| crystal | symmetry | theory | HSE06-calculated single-axis √⟨u²⟩ of Zr at T = 298 K [Å] | centroid of the Zr partial vibrational density of states (VDOS) in HSE06 [cm^-1] |
|---|---|---|---|---|
| monoclinic Ca2Zr3O8 | C2/m, no. 12 | harmonic phonons in HSE06 (as a correction to r2SCAN's) | 0.07 | 229 |
| tetragonal Zr3GeO8 | I-42m, no. 121 | harmonic phonons in HSE06 (as a correction to r2SCAN's) | 0.061 | 225 |